Computed values

r²SCAN run on Pd2In3 in P-3m1 finished: lowest zone-centre optic mode frequency (negative when imaginary) = 90.37 1/cm
r2SCAN+D3(BJ) run on InBrI2 in No. 8 finished: lowest zone-centre optic mode frequency (negative when imaginary) = 28.29 1/cm
HSE run on BaLaO (barium lanthanum oxide) in No. 129 finished: lowest zone-centre optic mode frequency (negative when imaginary) = 17.28 1/cm
PET-OMat-S (machine-learned potential) run on GaAl3N2As2 in No. 35 finished: lowest zone-centre optic mode frequency (negative when imaginary) = 98.10 1/cm
HISS run on CuSrSeF in No. 129, +2% strain along [110], no Poisson relaxation finished: lowest zone-centre optic mode frequency (negative when imaginary) = 60.10 1/cm
HSE run on Rh3PtAl4 in Pmmm, at 3 GPa finished: lowest zone-centre optic mode frequency (negative when imaginary) = 100.1 1/cm
PET-OMAD-S (machine-learned potential) run on TlCs4I4Cl in No. 79, -0.8% axial strain in the [100] direction finished: lowest zone-centre optic mode frequency (negative when imaginary) = 19.34 1/cm
GGA-PBEsol run on Fe4Ni5 intermetallic in No. 139 finished: lowest zone-centre optic mode frequency (negative when imaginary) = 156.8 1/cm
HSE run on KCsAsH in No. 156 finished: lowest zone-centre optic mode frequency (negative when imaginary) = 42.61 1/cm
r²SCAN run on CuInSSe in I212121 finished: lowest zone-centre optic mode frequency (negative when imaginary) = 61.91 1/cm
r²SCAN run on ThNBr in No. 129 finished: lowest zone-centre optic mode frequency (negative when imaginary) = 69.66 1/cm
GGA-PBEsol run on ZnAlBO4 in I-4, at 8 GPa finished: lowest zone-centre optic mode frequency (negative when imaginary) = 191.9 1/cm, average electronic part of the relative permittivity = 3.180, directionally averaged long-wavelength refractive index = 1.783, birefringence Δn (ne − no) = -0.003
LDA run on ScInPbCl6 (scandium indium lead chloride) in No. 149 (remark: doubtful: it relaxed to a cell whose proportions differ from the given one's by over 8%) finished: lowest zone-centre optic mode frequency (negative when imaginary) = -35.14 1/cm
GGA-PBEsol run on W2AlC (tungsten aluminum carbide) in No. 194 finished: lowest zone-centre optic mode frequency (negative when imaginary) = 55.33 1/cm
GGA-PBEsol run on α-GeTe, +1.5% shear, axes [0001] and [1-100] finished: lowest zone-centre optic mode frequency (negative when imaginary) = 71.60 1/cm
PET-MAD-S 1.6 (machine-learned potential) run on Y2AuPd intermetallic in No. 225 finished: lowest zone-centre optic mode frequency (negative when imaginary) = 55.32 1/cm
r²SCAN run on Be2SnGeBi2As2 in No. 5 finished: lowest zone-centre optic mode frequency (negative when imaginary) = 58.37 1/cm
PET-OMat-S (machine-learned potential) run on InNi2Sn intermetallic in No. 123 finished: lowest zone-centre optic mode frequency (negative when imaginary) = 39.29 1/cm
GGA-PBEsol run on CdPbSSe in P-6m2 finished: lowest zone-centre optic mode frequency (negative when imaginary) = 30.45 1/cm
GGA-PBEsol run on YZnNiSn2 intermetallic in No. 119 finished: lowest zone-centre optic mode frequency (negative when imaginary) = -54.17 1/cm
PET-OMat-S (machine-learned potential) run on B2NP in No. 115 finished: lowest zone-centre optic mode frequency (negative when imaginary) = 254.3 1/cm, mean κ_lat (T = 300 K) = 77.00 W/(m K), lattice thermal conductivity κ⊥ (normal to c) at 300 K = 83.45 W/(m K), lattice thermal conductivity parallel to c (300 K) = 64.09 W/(m K), isotopically pure lattice thermal conductivity κ_pure at 300 K, averaged over x, y and z = 81.25 W/(m K)
PET-OMAD-S+D3(BJ) (machine-learned potential) run on SnMgAg2S3Se in No. 8 finished: lowest zone-centre optic mode frequency (negative when imaginary) = 32.13 1/cm
GGA-PBEsol run on Sr2CaSe3 (strontium calcium selenide) in No. 164 finished: lowest zone-centre optic mode frequency (negative when imaginary) = 80.22 1/cm, average electronic part of the relative permittivity = 5.564, directionally averaged long-wavelength refractive index = 2.359, birefringence Δn (ne − no) = 0.003
r²SCAN run on LiSr2O6I in R-3 finished: lowest zone-centre optic mode frequency (negative when imaginary) = 30.39 1/cm, average electronic part of the relative permittivity = 3.358, directionally averaged long-wavelength refractive index = 1.833, birefringence Δn (ne − no) = -0.004
PET-OMat-S (machine-learned potential) run on InGa2Al2As5 (indium gallium aluminum arsenide) in No. 8 finished: lowest zone-centre optic mode frequency (negative when imaginary) = 50.80 1/cm
r²SCAN run on Al2In3P4Sb in No. 160, at the lattice parameters of In3Ga2P4Sb finished: lowest zone-centre optic mode frequency (negative when imaginary) = 30.75 1/cm
SG4 run on Ta3W2Nb intermetallic in No. 123 finished: lowest zone-centre optic mode frequency (negative when imaginary) = 67.63 1/cm
GGA-PBEsol run on Na2CdSnTe4 (sodium cadmium tin telluride) in No. 82 finished: lowest zone-centre optic mode frequency (negative when imaginary) = 21.29 1/cm
PET-MAD-S 1.6 (machine-learned potential) run on Al4PAs2Sb in No. 160 finished: lowest zone-centre optic mode frequency (negative when imaginary) = 51.50 1/cm, mean κ_lat (T = 300 K) = 30.73 W/(m K), lattice thermal conductivity κ⊥ (normal to c) at 300 K = 38.04 W/(m K), isotopically pure lattice thermal conductivity κ_pure at 300 K, averaged over x, y and z = 30.98 W/(m K)
HSE run on Mg4NiRh intermetallic in No. 65 finished: lowest zone-centre optic mode frequency (negative when imaginary) = 143.9 1/cm
LDA run on KNaHgTe2 (potassium sodium mercury telluride) in No. 119 finished: lowest zone-centre optic mode frequency (negative when imaginary) = 58.42 1/cm
rVV10 run on TiSnPtS6 in R3, -1.2% biaxial strain in the (0001) plane finished: lowest zone-centre optic mode frequency (negative when imaginary) = -37.38 1/cm